Formula; Space group; Case; Functional; Remark; Isotropic hyperfine parameter a(⁶⁹Ga) [MHz]; ⁶⁹Ga anisotropic hyperfine parameter b (A∥ = a + 2b) [MHz]
wurtzite GaN; P63mc; Sn on Ga's site next to a vacancy of N, charge +1, spin 1/2, about C1 symmetry, nucleus: Ga with 4 N at 1.93 to 1.95 Å, 6.51 Å from the atom with the most spin; r2SCAN on HSE06 geometries; "the isotropic part lacks core polarization; in a test radical the isotropic part was over 25% off the all-electron value"; 56.1; 2.38
beta-Ga2O3; C2/m; F on O's site next to Ti on Ga's site, charge +1, spin 1/2, on the O site with 3 Ga at a mean 1.91 Å and the Ga site with 6 O at a mean 2.00 Å, about C1 symmetry, nucleus: Ga with 4 O at 1.83 to 1.86 Å, 3.34 Å from the atom with the most spin; DD-PBE0 on HSE06 geometries; "rough, as it's sensitive to the k-mesh; the isotropic part lacks core polarization"; 36.4; 1.40